Calculated properties

[AM05] Ba2Au4ZnGaIn2 in C222: E_form = -0.49 eV per atom
[N12] SnGePAs in R3m: E_form = 0.12 eV per atom